HLE17 predicts that Na3LuCl6 [R3] (remark: doubtful) has a hole effective mass mh* harmonically averaged over directions of 6.709 m₀.

r2SCAN predicts that Zn6Cd3MgS10 [Pm] has a hole effective mass mh* harmonically averaged over directions of 0.575 m₀.